L12 Fe3Ga [Pm-3m], +1% uniaxial deformation along [110] by PBEsol+DMFT -> largest lasting moment of a d shell in the paramagnet 1.858 μB, largest instantaneous moment of a d shell 2.361 μB